First-principles data

PBEsol ΔSCF on r²SCAN+rVV10 geometries predicts that an I atom (bonded to Ti, and to 3 Ru of the surface; one of 2 alike) of intact adsorbed TiI4 on Ru(0001), with a quarter layer of O in hcp hollows (2×2) (coverage 0.99 per nm²) (remark: not checked against measurements; partly dissociated, with a bond stretched by over 18%; at best metastable, as a reacted form is lower; a bond of the surface opens) has a core-level I 3d5/2 binding-energy shift (relative to I bonded to Ti in gaseous titanium tetraiodide, after adding the adsorbate-free surface's work function) of -0.86 eV. r²SCAN+rVV10 predicts that the etch step Cl2(g) → 2 Cl (each on 3 Ta) (Cl2 breaking its Cl-Cl bond) on bare θ-TaN(0001), ending in Ta (0.89 nm² cell) (remark: not checked against measurements; no saddle was found; the surface is metastable, as it has a lower form) has a ΔE‡ relative to the initial state of 0.00 eV. LAK on r²SCAN geometries predicts that an In atom (bonded to 5 O and 1 H; to 6 O without the defect; 2.00 Å from the defect) at interstitial H (charge -1; as H on metal; nearest metals Ga at 1.7 Å, In at 2.0 Å, Ga at 2.7 Å, In at 3.3 Å and In at 3.3 Å) in amorphous ternary oxide containing indium and gallium in a mole ratio of 1 to 1 (remark: such values missed their lab check, which had only other elements; a learned potential made the glass; usually not the lowest form at this charge) has a ¹¹⁵In quadrupolar coupling constant C_Q of -333 MHz. HISS gives Ti on the Si site in β-Si3N4 (P63/m) (net spin 0 μB at charge 0 and 1 μB at charge -1) (remark: such barriers missed their lab check, and real ones can be far lower) a classical electron capture barrier at charge 0 from the configuration coordinate diagram of 1.32 eV, a Marcus electron-capture barrier, q = 0 of 1.19 eV and a Marcus activation energy for hole capture by the defect in charge state -1 of 2.47 eV. HSE06 on r²SCAN geometries predicts that an O atom (neighbours In at 2.12 Å (which has 5 O), In at 2.14 Å (5 O), Zn at 2.14 Å (5 O), In at 2.23 Å (6 O); 3.18 Å from the defect) at an O vacancy (charge +1; the missing O was bonded to 1 In, 2 Ga and 1 Zn; nearest metals Ga at 1.8 Å, In at 1.9 Å, Ga at 2.5 Å, Zn at 2.6 Å and Ga at 3.8 Å) in amorphous In-Ga-Zn oxide (In:Ga:Zn = 1:2:1) (remark: a learned potential made the glass; this form is never the stable one in HSE06) has a l = 0 component of the spin population in the atom's PAW augmentation sphere of 0.003 electrons and a spin-up minus spin-down p occupancy of the atom's PAW sphere of 0.047 electrons. LAK on r²SCAN geometries predicts that a Zn atom (bonded to 4 O; 3.80 Å from the defect) at an O vacancy holding two H (charge 0; as two H on metals; the missing O was bonded to 2 Ga and 1 Zn; nearest metals Zn at 1.9 Å, Ga at 1.9 Å, Ga at 2.1 Å, Ga at 3.0 Å and Ga at 3.1 Å) in amorphous In-Ga-Zn oxide (In:Ga:Zn = 1:1:4) (remark: such values missed their lab check; a learned potential made the glass; includes a lasting rearrangement of the glass) has a ⁶⁷Zn NQCC (C_Q) of 15.5 MHz. PBEsol Born charges gives the cell's unreacted O-H bonds (5, held in place) around the step O-H* + InMe3 → O-InMe2* + CH4 on (101) surface of α-cristobalite SiO2 with 4.9 Q³ silanols/nm² (1.6 nm² cell) (remark: not checked against measurements; rough, from few k-points) a summed IR stretch intensity (before the step, E ⊥ surface) of 34 km/mol. r²SCAN predicts that an O atom (of a hydroxyl; neighbours Zn at 2.04 Å (which has 4 O), In at 2.10 Å (4 O); H at 0.992 Å; 0.99 Å from the defect) at interstitial H (charge -1; as a hydroxyl; nearest metals Zn at 2.6 Å, Ga at 2.7 Å, In at 2.7 Å, Zn at 2.8 Å and Ga at 2.8 Å) in glassy InGaZnO4 (remark: not checked against measurements; a learned potential made the glass; metals trap two of the electrons, and in HSE06 such forms are almost never as stable as charge +1; without the cell's charged background, about 0.2 eV higher per unit of positive charge; with the core hole its sign may differ) has an initial-state O 1s core-level shift (CLS) from the mean O binding energy in the defect-free film of 0.45 eV and a change in the atom's initial-state O 1s binding energy on introducing the defect of 0.08 eV. r²SCAN gives tetragonal (P42/nmc) Hf0.5Zr0.5O2 with Al on 6.25% of the cation sites, Gd on 6.25% of the cation sites and compensating vacancies on 3.12% of the O sites (stress-free, one quasi-random Hf14Zr14Al2Gd2O62 cell) (remark: not checked against measurements; the tetragonal cell is distorted, and is tetragonal only on average) a pseudocubic lattice parameter, shortest axis of 5.108 Å, an intermediate pseudocubic lattice parameter of 5.112 Å and a pseudocubic long-axis length of 5.169 Å. RPBE on rescaled r²SCAN geometries predicts that an unsupported Ø 0.44 nm nanowire with [001] axial orientation, made of MoSi2 (I4/mmm) (9 atoms per repeat, as Mo3Si6) (remark: partly reconstructed from the ideal cut) has a max. site magnetic moment of 0.40 μB, a lowest signed atom-resolved magnetic moment (positive along the largest moment) of -0.01 μB and a summed site magnetic moments Σm_i per 9-atom cell of 0.73 μB. HSE06 on r²SCAN geometries gives an excess K atom in non-crystalline Nb2O5 (charge +1, Fermi level at mid-gap, mean over cells' lowest sites) (remark: not checked against measurements; a learned potential made the glass) an incorporation energy relative to an isolated K atom of -4.49 eV. harmonic transition-state theory on RPBE//rev-vdW-DF2 predicts that the reaction AlI* → Al* + I* on Al/Ni-terminated NiAl(110) precovered with 3.2 I per nm² (0.94 nm² cell) (remark: the barrier may be too high, as the path starts above the reactants' lowest state; an earlier saddle may be higher) has a log10(k_1/s⁻¹), forward step, T = 200 °C of -6.4, a log10(k_1/s⁻¹), forward step, T = 300 °C of -3.0, a log10(k_1/s⁻¹), forward step, T = 400 °C of -0.6 and a log₁₀(k_−1/s⁻¹), reverse step, per site with θ = 1 for each reacting adsorbate, T = 300 °C of 5.1. optB88-vdW//r²SCAN+rVV10 predicts that the reaction [C2H5O]* + Hf(NEtMe)4 → NEtMe* + [C2H5O]Hf(NEtMe)3 (Hf(NEtMe)4 = tetrakis(ethylmethylamido)hafnium) at a full inhibitor layer of ethanol (bound by EtOH → C2H5O* + ½ H2; 4.7 per nm²), less one molecule per cell, on clean Cu(111) surface (1.48 nm² cell) (remark: not checked against measurements) has a saddle-point energy relative to the isolated reactants of 0.00 eV, an activation energy E_a referenced to the adsorbed state of 1.24 eV, an energy of the adsorbed products relative to the separated reactants of -1.14 eV and an overall energy change of reaction from isolated reactants to isolated products of -0.12 eV. r²SCAN+rVV10 predicts that pseudomorphic Ti on Ag(111) (3 monolayers) has a WF of 4.17 eV, a closest film–substrate contact to Ag, first film layer of 2.89 Å, a magnitude of the Hirshfeld spin population N↑ − N↓ per atom in the top layer of 1.28 μB and a first moment of the top layer's d-projected DOS relative to E_F of 1.27 eV. HSE06 predicts that Cl on the C site neighboring a missing C atom in 4H-SiC (4H polytype, charge +2, spin 1/2, on the quasi-cubic site of C and the quasi-cubic site of C, about C1 symmetry, nucleus: C with 4 Si at 1.87 to 1.89 Å, 1.87 Å from the atom with the most spin, mean of 2 alike) has a smallest-magnitude principal value of the ¹³C hyperfine tensor of 21.6 MHz, a ¹³C hyperfine principal value A_2 (intermediate in magnitude) of 22.2 MHz, a ¹³C hyperfine tensor eigenvalue with the largest absolute value of 37.4 MHz and a part of the ¹³C hyperfine constant a_iso due to core-electron spin polarization of -4.97 MHz. r²SCAN+rVV10//rev-vdW-DF2 predicts that the reaction Ir(Me-amd)(CO)* → Ir(CO)* + Me-amd* on Al/Ir-terminated IrAl(110) (Me-amd: N,N'-dimethylacetamidinate) (remark: this method puts whole depositions too far uphill) has an energy of reaction with all species adsorbed separately of 0.51 eV.